Computed values

We ran DFT-r2SCAN on Sc2MoC2N in P63/mmc (remark: the magnetic order is undecided) and found that its magnetic moment is 0.00 μ_B/atom.
We ran DFT-r2SCAN on CuHg in Pm-3m and found that its magnetic moment is 0.00 μ_B/atom.
We ran DFT-r2SCAN on Ni4Si3P9 in R3 and found that its magnetic moment is 0.00 μ_B/atom.
We ran DFT-r2SCAN on K2PtZnO in I4mm and found that its magnetic moment is 0.00 μ_B/atom.
We ran DFT-r2SCAN on NaSbP2Se6 in P21 and found that its magnetic moment is 0.00 μ_B/atom.
We ran DFT-PBEsol on Pt4ZnGaSi in P4/mmm and found that its magnetic moment is 0.00 μ_B/atom.
We ran DFT-r2SCAN on Ag2HgO2 in C2/c and found that its magnetic moment is 0.00 μ_B/atom.
When Mn2SeS in P63/mmc is calculated with DFT-r2SCAN, the magnetic moment is 0.00 μ_B/atom.
When BaBO2(OH) in P21/c is calculated with DFT-r2SCAN, the magnetic moment is 0.00 μ_B/atom.
We ran DFT-PBEsol on BaPdAl in P4/nmm and found that its magnetic moment is 0.00 μ_B/atom.
When AlSiP in Imm2 is calculated with DFT-HSE06, the magnetic moment is 0.00 μ_B/atom.
We ran DFT-r2SCAN on Na3Sr3GaP4 in P63mc and found that its magnetic moment is 0.00 μ_B/atom.
We ran DFT-r2SCAN on Mn2TiGa in Fm-3m and found that its magnetic moment is 1.20 μ_B/atom.
We ran DFT-r2SCAN on LiSc2In in Fm-3m (remark: the magnetic order is undecided) and found that its magnetic moment is 0.18 μ_B/atom.
When Ca2TiO4 in I4/mmm is calculated with DFT-HSE06, the magnetic moment is 0.00 μ_B/atom.
We ran DFT-r2SCAN on KNbSiO5 in Cm and found that its magnetic moment is 0.00 μ_B/atom.
We ran r2SCAN+rVV10 on RbAuI3 in C2/m and found that its magnetic moment is 0.00 μ_B/atom.
When SrO in P63/mmc is calculated with DFT-HSE06, the magnetic moment is 0.00 μ_B/atom.
When 6R-PbI2 in R-3m is calculated with r2SCAN+rVV10, the magnetic moment is 0.00 μ_B/atom.
We ran DFT-r2SCAN on LiBiOF2 in P4/nmm and found that its magnetic moment is 0.00 μ_B/atom.
We ran DFT-r2SCAN on ThIrTe in Imm2 and found that its magnetic moment is 0.00 μ_B/atom.
When LuTaN2 in P-6m2 is calculated with DFT-r2SCAN, the magnetic moment is 0.00 μ_B/atom.
When Na5H(OH)4 in Cc is calculated with DFT-PBEsol, the magnetic moment is 0.00 μ_B/atom.
When CuAlTe2 in I-42d is calculated with DFT-HSE06, the magnetic moment is 0.00 μ_B/atom.